{"compound": "Ca4Ir2PdPtZn2", "space_group": "Cm", "method": "PET-OMAD-S (machine-learned potential)", "Hill shear modulus [GPa]": 37.20, "E_VRH [GPa]": 97.83, "highest Γ-point phonon frequency of the simulation cell [1/cm]": 241.1, "Ca2IrPdZn–Ca2IrPtZn mixing energy (Imm2 endmembers as reference) [meV per atom]": 0.467, "Poisson's ratio (Voigt–Reuss–Hill average)": 0.315, "polycrystalline longitudinal elastic wave velocity vl [km s⁻¹]": 4.127}
{"compound": "OsMn4Ta", "space_group": "F-43m, #216", "method": "PET-OMat-S (machine-learned potential)", "Hill shear modulus [GPa]": 100.3, "E_VRH [GPa]": 267.1, "C11 [GPa]": 378.9, "C12 [GPa]": 205.7, "C44 [GPa]": 110.7, "Poisson's ratio (Voigt–Reuss–Hill average)": 0.331}
{"compound": "AlPtMoW", "space_group": "F-43m, #216", "method": "EAM (force field)", "Hill shear modulus [GPa]": 55.87, "E_VRH [GPa]": 152.8, "C11 [GPa]": 245.2, "C12 [GPa]": 165.4, "C44 [GPa]": 70.01, "Poisson's ratio (Voigt–Reuss–Hill average)": 0.367}
{"compound": "Y3MgO", "space_group": "Pm-3m, #221", "method": "MACE-MPA-0 (machine-learned potential)", "Hill shear modulus [GPa]": 41.85, "E_VRH [GPa]": 105.3, "C11 [GPa]": 112.3, "C12 [GPa]": 52.97, "C44 [GPa]": 52.69, "Poisson's ratio (Voigt–Reuss–Hill average)": 0.259}
{"compound": "ScTi2InC", "space_group": "P4/mmm", "method": "PET-OMat-S (machine-learned potential)", "Hill shear modulus [GPa]": 91.69, "E_VRH [GPa]": 221.1, "C11 [GPa]": 275.8, "C12 [GPa]": 66.61, "C13 [GPa]": 49.11, "C33 [GPa]": 249.5}
{"compound": "KGeF3", "space_group": "P21/m", "method": "SevenNet-l3i5+D3(BJ) (machine-learned potential)", "Hill shear modulus [GPa]": 7.70, "E_VRH [GPa]": 19.95, "Poisson's ratio (Voigt–Reuss–Hill average)": 0.295, "polycrystalline longitudinal elastic wave velocity vl [km s⁻¹]": 2.936, "polycrystalline shear wave velocity [km s⁻¹]": 1.582, "Debye temperature from elastic constants [K]": 199.9}
{"compound": "PbSi4C5", "space_group": "I-4m2, #119", "method": "PET-MAD-S 1.6+D3(BJ) (machine-learned potential)", "Hill shear modulus [GPa]": 138.9, "E_VRH [GPa]": 335.4, "C11 [GPa]": 423.4, "C12 [GPa]": 30.55, "C13 [GPa]": 121.8, "C33 [GPa]": 321.4}
{"compound": "Hg4BeTe5", "space_group": "I-4, #82", "method": "PET-OMat-S (machine-learned potential)", "Hill shear modulus [GPa]": 16.29, "E_VRH [GPa]": 42.46, "C11 [GPa]": 53.27, "C12 [GPa]": 24.21, "C13 [GPa]": 29.68, "C33 [GPa]": 50.29}
{"compound": "Po3TeSe8", "space_group": "P2/m, #10", "method": "PET-MAD-S 1.6+D3(BJ) (machine-learned potential)", "Hill shear modulus [GPa]": 14.39, "E_VRH [GPa]": 36.83, "highest Γ-point phonon frequency of the simulation cell [1/cm]": 216.8, "TeSe2–PoSe2 mixing energy (R-3m endmembers as reference) [meV per atom]": 0.396, "Poisson's ratio (Voigt–Reuss–Hill average)": 0.279}
{"compound": "Cu4SiGeS6", "space_group": "Cm", "method": "PET-OMat-S (machine-learned potential)", "Hill shear modulus [GPa]": 32.12, "E_VRH [GPa]": 84.24, "Poisson's ratio (Voigt–Reuss–Hill average)": 0.311, "polycrystalline longitudinal elastic wave velocity vl [km s⁻¹]": 5.332, "polycrystalline shear wave velocity [km s⁻¹]": 2.790, "Debye temperature from elastic constants [K]": 352.2}
{"compound": "Cd4MgTeS4", "space_group": "Imm2, #44", "method": "PET-OMat-S (machine-learned potential)", "Hill shear modulus [GPa]": 16.55, "E_VRH [GPa]": 44.61, "highest Γ-point phonon frequency of the simulation cell [1/cm]": 337.1, "MgCd4Te5–MgCd4S5 mixing energy (Imm2 endmembers as reference) [meV per atom]": 35.72, "Poisson's ratio (Voigt–Reuss–Hill average)": 0.347, "polycrystalline longitudinal elastic wave velocity vl [km s⁻¹]": 4.003}
{"compound": "CdPb4Te5", "space_group": "I4/m, #87", "method": "DFT-PBEsol", "Hill shear modulus [GPa]": 22.63, "E_VRH [GPa]": 58.29, "C11 [GPa]": 97.82, "C12 [GPa]": 31.90, "C13 [GPa]": 9.62, "C33 [GPa]": 114.2}
{"compound": "YSc2InN4", "space_group": "I4/mmm", "method": "PET-OMAD-S (machine-learned potential)", "Hill shear modulus [GPa]": 116.7, "E_VRH [GPa]": 288.6, "C11 [GPa]": 333.0, "C12 [GPa]": 91.00, "C13 [GPa]": 114.9, "C33 [GPa]": 337.9}
{"compound": "rubidium iodide (RbI)", "space_group": "F-43m, #216", "method": "DFT-PBEsol", "Hill shear modulus [GPa]": 0.56, "E_VRH [GPa]": 1.63, "energy relative to the rock-salt phase [meV per atom]": 114.7, "Poisson's ratio (Voigt–Reuss–Hill average)": 0.461, "experiment": "RbI (Fm-3m): shear modulus = 5 GPa; RbI (NaCl structure, Fm-3m): Young's modulus = 13.04 GPa (polycrystal, 298 K, Voigt-Reuss-Hill average of single-crystal constants, from single-crystal elastic constants); RbI (rock salt, Fm-3m): Poisson's ratio = 0.304 (295 K, Hill average of measured single-crystal constants, ultrasonic pulse)"}
{"compound": "AuCuGa2Te2Se2", "space_group": "C2", "method": "SOGGA", "Hill shear modulus [GPa]": 21.38, "E_VRH [GPa]": 57.63, "highest Γ-point phonon frequency of the simulation cell [1/cm]": 238.5, "AuCuGa2Te4–AuCuGa2Se4 mixing energy (I-42m endmembers as reference) [meV per atom]": 8.797, "Poisson's ratio (Voigt–Reuss–Hill average)": 0.348, "polycrystalline longitudinal elastic wave velocity vl [km s⁻¹]": 3.688}
{"compound": "Ir6WTa", "space_group": "P4/mmm, #123", "method": "PET-OMat-S (machine-learned potential)", "Hill shear modulus [GPa]": 200.0, "E_VRH [GPa]": 495.5, "C11 [GPa]": 615.1, "C12 [GPa]": 115.8, "C13 [GPa]": 218.4, "C33 [GPa]": 511.4}